{"formula": "tetragonal PbTiO3", "sg": "P4mm", "case": "Mn on Ti's site", "xc": "hybrid DFT (HSE06)", "remark": "a charge may not be stable; this method missed its lab check", "lowest stable charge [e]": -3}
{"formula": "orthorhombic antimony(III) selenide", "case": "Sn on the Se site, 4c Wyckoff site, 3 Sb neighbors, mean distance 2.87 Å", "xc": "r2SCAN+rVV10 with HSE06 band edges", "remark": "a further charge may be stable; a lower state may be missing", "lowest stable charge [e]": -2}